Simulation summary

| crystal | space group | case | theory | remark | result | observed |
|---|---|---|---|---|---|---|
| HfIn2Tl | I-4m2, No. 119 | - | DFT-r2SCAN | without LO-TO splitting | highest phonon wavenumber at q = 0 (without LO–TO splitting) 149 cm^-1 | - |
| Br2I4Na2Pt | P-1, No. 2 | - | r2SCAN+D3(BJ) | - | mean nearest-neighbour (NN) separation for bromine 2.506 Å | - |
| AuInZr | F-43m, No. 216 | biaxial ε_∥ = -2.25%, (111) plane | DFT-r2SCAN | - | unit cell dimension a 6.412 Å; volumetric mass density 10.17 g/cm³; average nearest-neighbor distance 2.761 Å; minimum first-shell distance around In 2.762 Å; maximum first-shell In–neighbour separation r_max 2.820 Å; lattice strain Δd/d_0 of the (111) planes 1.741 % | - |
| V3Ta2TiC6 | P4mm | - | vdW-DF2 | - | mean density of states in a window of roughly ±0.4 eV centred on E_F 0.502 states/eV per atom | - |
| Ta2HfAsP2 | Amm2 | - | DFT-PBEsol | without LO-TO splitting | highest phonon wavenumber at q = 0 (without LO–TO splitting) 357 cm^-1 | - |
| BGaP2 | P3m1, No. 156 | biaxial ε_∥ = +1.5%, (0001) plane | DFT-PBEsol | - | cell volume per atom 16.0 Å^3/atom | - |
| Cs2O8S2Sn | R-3m, No. 166 | - | MACE-MPA-0 (machine-learned potential) | without LO-TO splitting | highest phonon wavenumber at q = 0 (without LO–TO splitting) 1107 cm^-1 | - |
| AlB2-type magnesium diboride | - | uniaxial [11-20] strain of +3%, laterally clamped | DFT-r2SCAN | - | average nearest-neighbor distance 2.013 Å; minimum first-shell distance around Mg 2.495 Å; maximum first-shell Mg–neighbour separation r_max 2.524 Å | - |
| AsTe | I4/mmm | - | DFT-HSE06 | - | minimum optical phonon frequency ω_min at the Γ point (imaginary modes negative) -32.06 cm^-1 | - |
| Ir7Ti | Fm-3m, No. 225 | - | r2SCAN+rVV10 | - | ΔH_f -0.41 eV/atom | - |
| AgBaFSe | P4/nmm, No. 129 | uniaxial strain ε = +1% along [100] | DFT-PBEsol | - | E(ε) − E(0) 0.485 meV atom⁻¹; uniaxial stress (tension positive) 0.725 GPa | - |
| BiBrCl5Li2Rb | P1, No. 1 | - | DFT-r2SCAN | - | CBM effective mass 1.11 m0 | - |
| RbTaSI4 | C2 | - | rVV10 | doubtful | hole effective mass (harmonic mean over directions) 1.120 m0 | - |
| GeSi | P4_322, No. 95 | uniaxial [001] strain of +2.4%, laterally clamped | DFT-PBEsol | - | calculated band-gap energy 0.38 eV | Si0.5Ge0.5 (alloy, amorphous): optical gap = 1.45 eV (film, hydrogenated a-Si,Ge:H, about 50 at.% Ge, glow discharge, Tauc plot) |
| AgCuCdSnS4 | I-4 | - | DFT (LDA) | - | cell volume per atom 21.6 Å^3/atom | - |
| Ba2O7Sb2 | Imma, No. 74 | keeping the Sr2Sb2O7 lattice | MACE-MPA-0 (machine-learned potential) | - | minimum optical phonon frequency ω_min at the Γ point (imaginary modes negative) 49.25 cm^-1 | - |